DFT results

A surface Ti atom (bonded to H and 8 Si, and to C and Mg of the adsorbate; level with the adsorbate-free surface's top heavy atom) beside intact adsorbed MgCp2 on clean C54-TiSi2(001) (θ = 0.64 nm⁻²) was studied in PBEsol ΔSCF on r2SCAN+rVV10 geometries (remark: its lab check passed, but had no case like this; the thin slab distorts; the surface is metastable, as it has a lower form; partly dissociated, with a bond stretched by over 18%), where its XPS chemical shift of Ti 2p3/2 from the substrate component equals 0.57 eV.

Ar(i) diffusion in silicon (path: the lowest for long-range travel, charge 0) was studied in PBEsol (remark: a rival form or path lies close; the same calculation in r2SCAN missed its lab check), where its lowest principal component of the activation elastic dipole tensor, transition state minus the orientation average of the ground state (positive if the crystal expands) equals -13.9 eV, its ΔP2 (ΔP1 ≤ ΔP2 ≤ ΔP3), principal values of the saddle-point elastic dipole minus the orientation-averaged ground-state dipole, positive = expansive equals 6.5 eV and its largest principal value of the saddle-point elastic dipole tensor relative to the orientationally averaged ground-state dipole tensor (positive for lattice expansion) equals 6.5 eV.

Within PBEsol on r2SCAN+rVV10 geometries, a T-phase (P42/nmc) ZrO2 (001) film with 6 layers of metal ions and vacuum on both sides (indices for (a, b, c) = (3.6, 3.6, 5.2) Å, substitutional NH on O sites, 2 per 26 Å² on each side) (remark: not checked against measurements; sensitive to the arrangement of H) is found to have an abs(E_vac(top face) − E_vac(bottom face)) of 0.00 eV.

Within LDA on rescaled PBEsol geometries, the (221) surface of NiSi2 (fluorite structure, unreconstructed, terrace ending in a whole Si-Ni-Si layer, vicinal to (111), lowest-energy edge termination in PBEsol at midway chemical potentials, whose least coordinated atom is Ni with 6 neighbours, stoichiometric) (remark: not checked against measurements) is found to have a work function of 4.84 eV.

Within optB88-vdW//rev-vdW-DF2, CH3CH(C)CH3* dissociation to CH3C(C)CH3* + H* on the CoAl(110) surface exposing both Al and Co (remark: not checked against measurements) is found to have a ΔrE for separately adsorbed species of -0.15 eV.

The band of the in-plane vibration of H bonded to three Co (mixed with the up-and-down vibration of H bonded to three Co; the highest in wavenumber of 4 such; 6 modes per cell) on Co(0001), with a full layer of H in fcc hollows (0.8 nm² cell) was studied in rev-vdW-DF2 (remark: not checked against measurements), where its IR intensity per cell with the field normal to the surface equals 0.0 km/mol.

wurtzite-structure AlN containing 16.7 at.% zinc and 16.7 at.% silicon relative to total cations ((0001)-oriented film at -2% biaxial strain, single Al32Zn8Si8N48 special quasirandom structure) was studied in LDA (remark: the same calculation in r2SCAN+rVV10 missed its lab check), where its thickness coupling coefficient kt² equals 2.6 %.

Within RPBE//rev-vdW-DF2, Ta(NH)I2 adsorbed on the nitrogen-terminated (10-11) face of epsilon-phase TaN (remark: the same calculation in rev-vdW-DF2 missed its lab check) is found to have a ΔEf [Ta(s), HI(g), NH3(g), H2(g) reference] of -4.54 eV.